With G0W0@ωB97X-D3(BJ)//ωB97X-D3(BJ), we obtain for gaseous SbH2(OtBu) (name: (tert-butoxo)dihydridoantimony) an IE of occupied level 1, numbered from the top with degenerate levels merged of 9.6 eV.
Calculations on the cleavage of the Si-C bond of Si(OH)3-C6H5 by water in aqueous solution, with Si(OH)3-C6H5 as a cluster model of a low-k film as made or after a plasma (in neat water with 3 additional explicit waters, direct route without adduct formation) with PBE0-D3(BJ)/SMD//B3LYP-D4 (remark: this method missed its lab check) yield a Gibbs free energy of the reactant complex relative to the separated reactants at 25 °C of 4.0 kJ mol⁻¹, a transition-state Gibbs free energy relative to separated reactants, Si-O formation, Si-C cleavage and 4 H transfers at 25 °C of 160.0 kJ mol⁻¹ and a free energy of the product complex with respect to the isolated reactants at 25 °C of -78.1 kJ mol⁻¹.
Calculations on an O atom (bonded to C; one of 5 alike) of intact adsorbed dicobalt hexacarbonyl tert-butylacetylene on F-terminated m-HfO2(-111) (18.3 F nm⁻²) (adsorbate coverage of 0.76 per nm²) with HSE06 ΔSCF on r²SCAN+rVV10 geometries (remark: not checked against measurements; the surface is metastable, as it has a lower form; a bond of the surface opens; less sure, as electrons probably drifted into a level that the hole pulls down) yield a core-level O 1s binding-energy shift (relative to O bonded to C in gaseous CCTBA) of -0.06 eV.
Calculations on the gas-phase dissociative electron attachment e⁻ + Zr(tBu)(OMe)3 → Zr(OMe)3⁻ + tBu with B2GP-PLYP-D3(BJ)//ωB97X-D3(BJ) (remark: not checked against measurements) yield a reaction threshold energy from thermochemistry at 0 K of 2.36 eV.
Calculations on the gas-phase dissociative electron attachment e⁻ + PtCpMe3 → PtCpMe2⁻ + CH3 with PBE0-D3(BJ)//ωB97X-D3(BJ) (remark: not checked against measurements) yield a reaction threshold energy from thermochemistry at 0 K of 0.63 eV.
Calculations on SnS-type Janus monolayer Ge2SSe having Ge–S atoms on the top face and Ge–Se atoms on the bottom face (with the off-centring along the diagonal, lattice relaxed independently) with DFT-LDA (remark: not checked against measurements) yield a total energy with respect to the polar structure of 13.51 meV per 4-atom cell.
With HSE, we obtain for In on Zr's site in monoclinic ZrO2 in P21/c (charge 0, spin 1/2, about C1 symmetry, nucleus: O with 2 Zr at 2.04 to 2.11 Å and 1 In at 2.10 Å, 2.72 Å from the atom with the most spin) (remark: a lower, rearranged state exists) an isotropic ¹⁷O hyperfine constant A_iso of -6.09 MHz, an electron–nuclear dipolar coupling constant T for ¹⁷O (A∥ = A_iso + 2T) of -5.23 MHz, a nuclear quadrupole coupling constant of ¹⁷O of -2.51 MHz, a nuclear quadrupole coupling asymmetry η of 0.67, a Voronoi atomic spin population ρ of 0.029 electrons and a site-projected net spin of s character (PAW sphere) of 0.001 electrons.
With r²SCAN+rVV10 on rev-vdW-DF2 geometries, we obtain for an ordered monolayer of the phosphonic acid C6H2F5O3P (R-PO(OH)2 → RPO3H* + ½ H2, R = pentafluorophenyl) on bare NiAl(110) (2.89 molecules per nm², 1 per cell) (remark: this kind of calculation missed its lab check; such changes were mostly too negative) a work function change upon coating of -0.51 eV.
Calculations on gaseous ZrPh(OMe)3 (name: trimethoxo(phenyl)zirconium) with ωB97X-D3(BJ) yield a vibrational zero-point energy of 5.860 eV.
Calculations on an ordered monolayer of the sulfonic acid C6H6O3S (R-SO3H → RSO3* + H*, R = phenyl, H* on a surface anion) on clean GaN(10-10) surface (1-molecule cell, 3.04 molecules/nm²) with rev-vdW-DF2 (remark: this kind of calculation missed its lab check; such tilts were far too large) yield a tail tilt angle θ from the surface normal of 53 deg.
Calculations on a substitutional Au impurity at the Si site (AuSi) in 4H-silicon carbide (4H polytype, charge -2, spin 1/2, on the hexagonal site of Si, about Cs symmetry, nucleus: C with 3 Si at 1.81 to 1.84 Å and 1 Au at 2.14 Å, 2.14 Å from the atom with the most spin, mean of 2 alike) with HSE yield an isotropic ¹³C hyperfine coupling constant of 29.8 MHz, a ¹³C anisotropic hyperfine parameter b (A∥ = a + 2b) of 22.7 MHz, a Voronoi atomic spin population ρ of 0.232 electrons, a site-projected net spin of s character (PAW sphere) of 0.008 electrons and a l = 1 component of the spin population in the atom's PAW sphere of 0.127 electrons.
Calculations on the reaction Ta-N + NH3 → Ta-NH2 + H-N of one molecule with one Ta-N bond in a-Ta3N5 (for one 2.04 Å bond chosen as representative, with 6 N around the Ta under attack and 4 Ta around the leaving N, at 99°, 112° and 127° to the bond) with r²SCAN on r²SCAN+rVV10 geometries (remark: the same calculation in r2SCAN+rVV10 missed its lab check on reaction energies; a learned potential made the glass; other bonds change too; the search is unsure in glasses with a metal; the attacked bond doesn't fully break) yield a ΔE_r with respect to the isolated gas molecule and the empty glass host (exothermic if < 0) of 1.54 eV.
Calculations on a bilayer of H-MoSeTe (Se-Mo-Te from the bottom) on H-MoSeTe (Te-Mo-Se from the bottom) in AbA BcB stacking (stacking listed bottom to top, anions in uppercase) with HSE06 on r²SCAN+rVV10 geometries (remark: not checked against measurements) yield an E_VBM(Γ) − E_vac (top side) of -4.533 eV, a layer-projected weight of the valence band maximum (VBM) on layer 1 from the bottom of 48 %, a layer-projected weight of the valence band maximum (VBM) on layer 2 from the bottom of 52 %, a CBM energy at the K point referenced to the top-surface vacuum level of -3.431 eV, a fraction of the CBM probability density in layer 1 from the bottom of 100 % and a fraction of the CBM probability density in layer 2 from the bottom of 0.00 %.
Calculations on the formation of Ta(CH3O)3(NH)* and CH3OH* from Ta(CH3O)4(NH)* and H* on the nitrogen-terminated (10-11) facet of ε-TaN with harmonic transition-state theory on RPBE//rev-vdW-DF2 (remark: only an estimate, as no saddle converged) yield a log₁₀(k_1/s⁻¹), forward step, per site with θ = 1 for each adsorbed reactant, T = 200 °C of 8.0, a log₁₀(k_1/s⁻¹), forward step, per site with θ = 1 for each adsorbed reactant, T = 300 °C of 9.4, a log₁₀(k_1/s⁻¹), forward step, per site with θ = 1 for each adsorbed reactant, T = 400 °C of 10.4 and a log₁₀(k_−1/s⁻¹), reverse step, per site with θ = 1 for each reacting adsorbate, T = 300 °C of 11.1.
With HSE06 on r²SCAN geometries, we obtain for a Zn atom (bonded to 4 O; 2.62 Å from the defect) at interstitial H (charge -1; as H on metal; nearest metals Zn at 1.7 Å, In at 1.9 Å, Zn at 2.6 Å, In at 3.2 Å and In at 3.3 Å) in non-crystalline In–Ga–Zn oxide with [In]:[Ga]:[Zn] = 5:1:3 (remark: such values missed their lab check; a learned potential made the glass; usually not the lowest form at this charge; includes a lasting rearrangement of the glass) a nuclear quadrupole coupling constant C_Q of ⁶⁷Zn of -14.6 MHz.
With rev-vdW-DF2 on r²SCAN+rVV10 geometries, we obtain for one Br atom on a suspended h-BN monolayer with an SW defect (where it lands from below, the relaxed defect's two sides differing and one being called the upper) (remark: bonds of the sheet break open; new bonds form within the sheet; the atom heals the defect) a net spin moment of 1 μ_B.
Calculations on a bilayer of GaSe-type Ga2SSe (S-Ga-Ga-Se from the bottom) on ZrS2 in AbC AbbA stacking (bottom-up stacking notation, uppercase anions, strained into a commensurate 1×1 cell) with r²SCAN+rVV10 (remark: not checked against measurements) yield a calculated band gap of 0.98 eV.
Calculations on the nearest metal to an H on metal at an O vacancy holding one H (charge -1; with two electrons trapped on metals) in non-crystalline In–Ga–Zn oxide with [In]:[Ga]:[Zn] = 1:2:1 with HSE06 on r²SCAN geometries (remark: such values missed their lab check; a learned potential made the glass; some sites may ionize in a larger cell; some sites aren't minima in HSE06; some sites include a lasting rearrangement of the glass; most sites are probably less stable than at charge +1) yield an average absolute value of e²qQ/h (C_Q) for ⁷¹Ga at 15 such sites occupied by gallium of 20.1 MHz, a min abs(C_Q) of ⁷¹Ga for 15 sites with Ga as that atom of 8.1 MHz, an upper end of the range of unsigned ⁷¹Ga quadrupole couplings C_Q at 15 such gallium sites of 35.1 MHz, a 1σ site-to-site scatter of the unsigned ⁷¹Ga quadrupole coupling C_Q (e²qQ/h) for 15 sites where the atom in question is Ga of 7.6 MHz, a site-averaged size of the nuclear quadrupole coupling constant C_Q of ⁷¹Ga over 9 sites with 3 O and 1 H neighbors of 21.9 MHz and a site-averaged size of the nuclear quadrupole coupling constant C_Q of ⁷¹Ga over 6 sites with 4 O and 1 H neighbors of 17.3 MHz.
With HSE, we obtain for the Ti-Ga pair (TiHf–GaHf) in ordered Hf0.5Zr0.5O2 in Pc (ordered alloy, lowest-energy configuration for each charge state) (remark: the pair may not be bound; the supercell may bias an open shell's anisotropy; not checked against measurements) a (-2/-3) charge transition level above the VBM at -1.5% hydrostatic volume change of 5.314 eV, a (-2/-3) charge transition level above the VBM at +1.5% hydrostatic volume change of 5.137 eV, a CTL (-2/-3) referenced to the valence band edge, -2% in-plane biaxial strain on (001) of 5.390 eV, a CTL (-2/-3) referenced to the valence band edge, +2% in-plane biaxial strain on (001) of 5.132 eV, a (-2/-3) charge transition level above the VBM at -1% strain under uniaxial stress along [100] of 5.211 eV and a (-2/-3) charge transition level above the VBM at +1% strain under uniaxial stress along [100] of 5.229 eV.
With HISS, we obtain for a substitutional Au impurity at the Zn site (AuZn) in B4 zinc oxide (M_tot = 1 μ_B at q = +2, M_tot = 0 μ_B at q = +1) a configuration coordinate displacement ΔQ for the +2/+1 transition of 2.33 amu^½ Å and a max. atomic displacement, +2/+1 of 0.17 Å.
With LAK on r²SCAN geometries, we obtain for an O atom (bonded to 2 In and 2 Ga; 2.77 Å from the defect) at interstitial H (charge -1; as H on metal; nearest metals Ga at 1.5 Å, Ga at 1.9 Å, Ga at 2.8 Å, In at 3.0 Å and Ga at 3.1 Å) in amorphous In-Ga oxide (In:Ga = 1:2) (remark: such values missed their lab check; a learned potential made the glass; usually not the lowest form at this charge) a ¹⁷O C_Q of 2.79 MHz.
Calculations on an In atom (bonded to 6 O; 2.83 Å from the defect) at interstitial H (charge -1; as a hydroxyl; nearest metals In at 2.6 Å, In at 2.8 Å, In at 2.8 Å, In at 2.8 Å and In at 2.8 Å) in non-crystalline In-Zn oxide of metal composition In:Zn = 5:1 with r²SCAN (remark: not checked against measurements; a learned potential made the glass; it may ionize in a larger cell; metals trap two of the electrons, and in HSE06 such forms are almost never as stable as charge +1; includes a lasting rearrangement of the glass; without the cell's charged background, about 0.2 eV higher per unit of positive charge; with the core hole its sign may differ) yield an In 1s binding energy shift in the initial-state approximation, relative to the In mean in the pristine film of 0.05 eV and a ΔE_B(In 1s, initial state) with respect to the same site in the defect-free cell of 0.32 eV.
Calculations on the reaction Zn(iPr-amd)(C2H5)* → Zn(iPr-amd)* + C2H5* on Cu(111) (iPr-amd: N,N'-diisopropylacetamidinate) with rev-vdW-DF2 yield a TS Zn···C distance (bond cleavage) of 2.54 Å, a transition-state imaginary-mode wavenumber with immobile slab atoms, sign dropped of 71 cm^-1, a q_ads(TS), net Bader charge of -0.14 e and a zero-point vibrational energy correction to the forward reaction barrier of -0.01 eV.
Calculations on Zr on C's site in C in Fd-3m (charge -1, spin 1/2, about D2d symmetry, nucleus: C with 4 C at 1.53 to 1.57 Å, 2.96 Å from the atom with the most spin, mean of 8 alike) with r²SCAN on HSE06 geometries yield a Voronoi atomic spin population ρ of 0.008 electrons.
With GGA-PBEsol, we obtain for diffusion of the interstitial H along the (103)[010] symmetric tilt grain boundary in C11b WSi2 (remark: not checked against measurements) a [010] migration barrier of 0.25 eV, a [-301] migration barrier of 0.79 eV, a lowest activation energy for migration along the boundary minus that in the bulk of -0.12 eV and a migration barrier in the easiest direction minus the bulk's, plus the segregation energy of -0.27 eV.
Calculations on an O atom (bonded to 3 In at 2.05 to 2.16 Å) in amorphous In-Ga-Zn oxide (In:Ga:Zn = 2:3:1) (defect-free, quenched sample 5) with r²SCAN with semicore states (remark: such values missed their lab check; a learned potential made the glass) yield a ¹⁷O C_Q of 4.08 MHz.
With r²SCAN+rVV10, we obtain for the ligand transfer Cl* + SiI(CH3)3 → I* + SiCl(CH3)3, which hands I to a top Mg atom (originally bonded to 5 Cl) on MgCl2(10-14) (1.56 nm² cell) a Bader charge of the reacting Mg atom at the transition state of 1.73 e, a Bader charge of the reacting Cl atom at the transition state of -0.81 e, a Bader charge of the reacting Si atom at the transition state of 2.73 e and a Bader charge of the reacting I atom at the transition state of -0.69 e.
With HSE06-D3(BJ)//r²SCAN+rVV10, we obtain for the etch step (*O)3SiF + HF(g) + HF(g) → (*O)2SiF2 + *OH + HF(g) (HF breaking the Si-O back bond, with a second HF as the proton's relay; once the site has reacted with 1 HF) on clean α-quartz SiO2(0001) with siloxane-bridge termination (computational cell spanning 1.44 nm² in the surface plane) (remark: r2SCAN+rVV10 missed its lab check on barriers) an energy barrier from the adsorbed reactants to the transition state of 0.88 eV, a transition-state energy relative to the separated reactants of 0.23 eV and a reverse barrier from the adsorbed products of 0.26 eV.
With r²SCAN with a full core hole, we obtain for an O atom (neighbours In at 2.00 Å (which has 5 O), In at 2.08 Å (6 O), In at 2.11 Å (5 O)) in amorphous In2O3 (defect-free quenched configuration #7, spectral broadening 1 eV, measured ZnO peak used as the energy calibration standard) (remark: not checked against measurements; a learned potential made the glass) an absolute height of the 1st of 3 peaks in the oxygen K-edge absorption spectrum of 0.74 Mb, a cross section at the 2nd of 3 maxima in the O K-edge NEXAFS of 0.98 Mb and a peak absorption cross section σ_peak at the oxygen K edge (3rd peak out of 3) of 0.62 Mb.
Calculations on the exit-channel complex of the gas-phase protolysis Sb(N(CH3)2)3 + HI ⟶ Sb(N(CH3)2)2I + HN(CH3)2 (singlet spin state) with ωB97X-D3(BJ) yield a d(H–N) for the bond formed by the reaction of 1.01 Å and a Mayer bond index of the H-N bond that the reaction creates of 0.96.
With r²SCAN+rVV10, we obtain for the reaction O-Ti(OEt)3* + H2O → O-Ti(OH)(OEt)2* + EtOH (co-reactant's ligand exchange; following O-H* + Ti(OEt)4 → O-Ti(OEt)3* + EtOH; the grafted Ti is bonded to one O and one OH of the surface) on anatase TiO2(001) with a terminal hydroxyl coverage of 4.7 OH/nm² (cell cross-section 1.28 nm² parallel to the surface) a ZPE shift of the forward reaction barrier, from the adsorbed state of -0.12 eV, a zero-point energy correction to the transition-state energy relative to the separated reactants of 0.00 eV, a ZPE correction to the adsorption energy of the unreacted adsorbed state of 0.13 eV and a difference in zero-point energy between the separated products and the separated reactants (products minus reactants) of 0.04 eV.
Calculations on a Si dangling bond (backed by two Si and one Ge, a model of the Pb1 centre) near the interface of SiO2 on Si0.75Ge0.25(001) strained to the silicon lattice (1.0 Å into the Si0.75Ge0.25 from interface 1, total charge 0, reaction: Si• + NH3 → Si-NH2 + H) with r²SCAN+rVV10 (remark: one path at one site in one model; the bonds that change differ from those named; the released atom ends up bonded, not free; not checked against measurements) yield an energy of the initial state with respect to the neutral dangling bond plus free NH3 of -0.27 eV and an E_TS relative to neutral DB + NH3(g) of 1.42 eV.